compound; symmetry; case; functional; theoretical Eg [eV]
NbWMo2Rh2; Imm2; -; r2SCAN; 0.00
BaCaSnBiO6; F-43m; on the lattice of BaSrSnBiO6; HSE06; 0.00